We ran DFT (r2SCAN) on Al5S6 in C2/m, No. 12 and found that its cell volume per atom is 17.3 A^3/atom.
When CePt2Zn3 in P6/mmm, No. 191 is calculated with rMS-RPBEl (remark: doubtful: it includes the strain energy of another functional's geometry), the formation energy from the elements is -0.68 eV atom⁻¹.